{"formula": "tetragonal PaSiTe", "sg": "#139", "xc": "r2SCAN+rVV10", "calculated density [g cm⁻³]": 8.88, "energy relative to the most stable decomposition products [meV atom⁻¹]": -1, "cohesive energy per atom [eV/atom]": 5.52, "N(EF) [per eV per atom]": 0.73}
{"formula": "wurtzite ZnS", "observed": "density = 4.09 g/cm³ (wurtzite 2H, X-ray density); ZnS (zinc blende, F-43m): cohesive energy = 3.16 eV per atom", "xc": "r2SCAN+rVV10", "calculated density [g cm⁻³]": 4.18, "energy relative to the most stable decomposition products [meV atom⁻¹]": -568, "cohesive energy per atom [eV/atom]": 3.35}
{"formula": "rutile HfO2", "observed": "HfO2 (phase not stated): density = 10.2 g/cm³, cohesive energy = 7.815 eV per atom (heats of formation)", "xc": "DFT-r2SCAN", "calculated density [g cm⁻³]": 9.27, "energy relative to the most stable decomposition products [meV atom⁻¹]": 41, "cohesive energy per atom [eV/atom]": 7.78}
{"formula": "tetragonal Nb5BeSi2", "sg": "#140", "xc": "DFT-PBEsol", "calculated density [g cm⁻³]": 7.21, "energy relative to the most stable decomposition products [meV atom⁻¹]": 65, "N(EF) [per eV per atom]": 0.72}
{"formula": "cubic NbOsSn", "sg": "#216", "xc": "DFT-r2SCAN", "calculated density [g cm⁻³]": 11.07, "energy relative to the most stable decomposition products [meV atom⁻¹]": 73, "cohesive energy per atom [eV/atom]": 6.03, "N(EF) [per eV per atom]": 1.20}
{"formula": "Ba3PtS2", "sg": "I4/mmm", "xc": "DFT-r2SCAN", "calculated density [g cm⁻³]": 5.64, "energy relative to the most stable decomposition products [meV atom⁻¹]": 50, "cohesive energy per atom [eV/atom]": 4.82}
{"formula": "AlZrTe", "sg": "P4/nmm", "xc": "r2SCAN+rVV10", "calculated density [g cm⁻³]": 6.12, "energy relative to the most stable decomposition products [meV atom⁻¹]": 135, "cohesive energy per atom [eV/atom]": 4.78, "N(EF) [per eV per atom]": 0.44}
{"formula": "rhombohedral Ta2In2CS2", "sg": "#166", "xc": "vdW-DF3-opt2", "calculated density [g cm⁻³]": 8.30, "energy relative to the most stable decomposition products [meV atom⁻¹]": 7, "N(EF) [per eV per atom]": 0.34}
{"formula": "ZnPt2Te2", "sg": "R-3m", "xc": "r2SCAN+rVV10", "calculated density [g cm⁻³]": 11.55, "energy relative to the most stable decomposition products [meV atom⁻¹]": 206, "cohesive energy per atom [eV/atom]": 4.09, "N(EF) [per eV per atom]": 0.52}
{"formula": "hexagonal Mo5Si3C", "sg": "#193", "xc": "DFT-r2SCAN", "calculated density [g cm⁻³]": 8.01, "energy relative to the most stable decomposition products [meV atom⁻¹]": 41, "cohesive energy per atom [eV/atom]": 5.85, "N(EF) [per eV per atom]": 0.46}
{"formula": "YTiSi", "sg": "P4/nmm", "xc": "r2SCAN+rVV10", "calculated density [g cm⁻³]": 4.44, "energy relative to the most stable decomposition products [meV atom⁻¹]": -32, "cohesive energy per atom [eV/atom]": 5.45, "N(EF) [per eV per atom]": 0.40}
{"formula": "Ge3W4Te8I6", "sg": "P312", "xc": "r2SCAN+rVV10", "calculated density [g cm⁻³]": 6.97, "energy relative to the most stable decomposition products [meV atom⁻¹]": 40, "cohesive energy per atom [eV/atom]": 3.71}
{"formula": "orthorhombic BaEr2PtO5", "sg": "#62", "xc": "DFT-r2SCAN", "calculated density [g cm⁻³]": 9.69, "energy relative to the most stable decomposition products [meV atom⁻¹]": 46}
{"formula": "tetragonal ScTi4C5", "sg": "#87", "xc": "DFT-r2SCAN", "calculated density [g cm⁻³]": 4.65, "energy relative to the most stable decomposition products [meV atom⁻¹]": 72, "cohesive energy per atom [eV/atom]": 6.92, "N(EF) [per eV per atom]": 0.24}
{"formula": "orthorhombic PbSnS2", "sg": "#26", "observed": "PbSnS2 (teallite, Pnma): density = 6.501 g/cm³", "xc": "r2SCAN+rVV10", "calculated density [g cm⁻³]": 6.42, "energy relative to the most stable decomposition products [meV atom⁻¹]": -2, "cohesive energy per atom [eV/atom]": 3.78}
{"formula": "NaLiBaGaAlO2N2", "sg": "P2/m", "xc": "DFT-r2SCAN", "calculated density [g cm⁻³]": 4.67, "energy relative to the most stable decomposition products [meV atom⁻¹]": 39, "cohesive energy per atom [eV/atom]": 4.59}
{"formula": "monoclinic ScGaNb2O8", "sg": "#8", "xc": "DFT-r2SCAN", "calculated density [g cm⁻³]": 4.53, "energy relative to the most stable decomposition products [meV atom⁻¹]": 26, "cohesive energy per atom [eV/atom]": 6.47}
{"formula": "monoclinic Zn2GeSiN4", "sg": "#4", "xc": "DFT-r2SCAN", "calculated density [g cm⁻³]": 5.53, "energy relative to the most stable decomposition products [meV atom⁻¹]": 6, "cohesive energy per atom [eV/atom]": 4.48}
{"formula": "orthorhombic Bi2MoO6", "observed": "density = 8.26 g/cm³ (γ, observed density)", "xc": "r2SCAN+U", "calculated density [g cm⁻³]": 8.08, "energy relative to the most stable decomposition products [meV atom⁻¹]": -20}
{"formula": "hexagonal Pa3Tc2RhSn3", "sg": "#174", "xc": "DFT-r2SCAN", "calculated density [g cm⁻³]": 11.72, "energy relative to the most stable decomposition products [meV atom⁻¹]": 50, "cohesive energy per atom [eV/atom]": 5.69, "N(EF) [per eV per atom]": 0.69}
{"formula": "tetragonal Ag2ZnSiTe4", "sg": "#121", "xc": "revTPSS", "calculated density [g cm⁻³]": 5.74}
{"formula": "rhombohedral AlSiSe", "sg": "#166", "xc": "r2SCAN+rVV10", "calculated density [g cm⁻³]": 3.17, "energy relative to the most stable decomposition products [meV atom⁻¹]": -17, "cohesive energy per atom [eV/atom]": 4.32}
{"formula": "trigonal BeGa2ThN4", "sg": "#152", "xc": "DFT-r2SCAN", "calculated density [g cm⁻³]": 7.70, "energy relative to the most stable decomposition products [meV atom⁻¹]": 225, "cohesive energy per atom [eV/atom]": 5.21}
{"formula": "monoclinic Tl2Ni2O7", "sg": "#5", "xc": "r2SCAN+U", "calculated density [g cm⁻³]": 6.44, "energy relative to the most stable decomposition products [meV atom⁻¹]": 177}
{"formula": "tetragonal CrGe2", "sg": "#139", "xc": "DFT-r2SCAN", "calculated density [g cm⁻³]": 7.11, "energy relative to the most stable decomposition products [meV atom⁻¹]": 212, "cohesive energy per atom [eV/atom]": 3.54, "N(EF) [per eV per atom]": 0.47}
{"formula": "monoclinic Ge3SiS8", "sg": "#5", "xc": "optB86b-vdW", "calculated density [g cm⁻³]": 2.87, "energy relative to the most stable decomposition products [meV atom⁻¹]": 21}
{"formula": "Au", "sg": "P-3c1", "observed": "Au (Fm-3m): density = 19.3 g/cm³ (pure), cohesive energy = 364.7 kJ/mol", "xc": "DFT-r2SCAN", "calculated density [g cm⁻³]": 18.42, "energy relative to the most stable decomposition products [meV atom⁻¹]": 21, "cohesive energy per atom [eV/atom]": 3.40, "N(EF) [per eV per atom]": 0.29}
{"formula": "rhombohedral SnGeTeS", "sg": "#160", "xc": "r2SCAN+rVV10", "calculated density [g cm⁻³]": 5.53, "energy relative to the most stable decomposition products [meV atom⁻¹]": 76, "cohesive energy per atom [eV/atom]": 3.47}
{"formula": "rhombohedral NaDyS2", "sg": "#166", "xc": "r2SCAN+rVV10", "calculated density [g cm⁻³]": 4.67, "energy relative to the most stable decomposition products [meV atom⁻¹]": -142}
{"formula": "tetragonal Ga2GeTe4", "sg": "#79", "xc": "r2SCAN+rVV10", "calculated density [g cm⁻³]": 5.68, "energy relative to the most stable decomposition products [meV atom⁻¹]": 95, "cohesive energy per atom [eV/atom]": 3.08}
{"formula": "NaYSnTe3", "sg": "C2/m", "xc": "r2SCAN+rVV10", "calculated density [g cm⁻³]": 5.40, "energy relative to the most stable decomposition products [meV atom⁻¹]": 16, "cohesive energy per atom [eV/atom]": 3.87}
{"formula": "trigonal GaAsHBr", "sg": "#156", "xc": "r2SCAN+rVV10", "calculated density [g cm⁻³]": 4.16, "energy relative to the most stable decomposition products [meV atom⁻¹]": 25, "cohesive energy per atom [eV/atom]": 2.90}